- enargite-type copper selenophosphate: HSE06 net magnetic moment 0.00 μB per atom
- MnSn2I6 (space group C2/m): optB88-vdW net magnetic moment 0.00 μB per atom